{"formula": "SrLa2Te2F4", "sg": "I4/mmm", "xc": "r²SCAN+D3(BJ)", "formation energy [eV/atom]": -3.4}
{"formula": "BaAuZn2Ga", "sg": "I4mm, no. 107", "xc": "vdW-DF3-opt1", "remark": "doubtful: it includes the strain energy of another functional's geometry", "formation energy [eV/atom]": -0.4}